We ran rev-vdW-DF2 on antimony arsenide (C2/m) and found that its DOS near E_F (about ±0.4 eV) is 0.174 states/eV per atom.